Simulation summary

When a carbon dopant on a nitrogen site (site 4 of 4) in Ti5VN3 (space group Cmmm, orthorhombic) (substituted fraction x = 1/12) is calculated with HSE06, the D(E) averaged from about 0.4 eV below to about 0.4 eV above EF is 0.373 states/eV per atom. We ran revTPSS on Cr2Rh (space group Fd-3m, cubic) and found that its D(E) averaged from about 0.4 eV below to about 0.4 eV above EF is 0.847 states/eV per atom. We ran HSE12 on a selenium dopant on a sulfur site (site 2 of 2) in Sc4CS3 (space group I4/mmm, tetragonal) (substituted fraction x = 1/12) and found that its D(E) averaged from about 0.4 eV below to about 0.4 eV above EF is 0.272 states/eV per atom. When Li substituting for Mg (next to 12 Mg) in Mg3Sc2Ru (space group P4/mmm) (1 in 27) is calculated with SOGGA, the D(E) averaged from about 0.4 eV below to about 0.4 eV above EF is 0.472 states/eV per atom. We ran r2SCAN on a neutral nickel vacancy defect in CaNi4Al8 (space group C2/m, monoclinic) (supercell of 26 atoms) and found that its D(E) averaged from about 0.4 eV below to about 0.4 eV above EF is 0.335 states/eV per atom. We ran LDA on a neutral As-on-Nb antisite (site 2 of 2) in Nb4AlC2As (space group P-6m2) (32-atom cell) and found that its D(E) averaged from about 0.4 eV below to about 0.4 eV above EF is 0.403 states/eV per atom. When MgIrP (space group P21/c, monoclinic) is calculated with r2SCAN+rVV10, the D(E) averaged from about 0.4 eV below to about 0.4 eV above EF is 0.198 states/eV per atom. We ran LDA on BaRu2BP (space group I4mm, tetragonal) and found that its D(E) averaged from about 0.4 eV below to about 0.4 eV above EF is 0.334 states/eV per atom.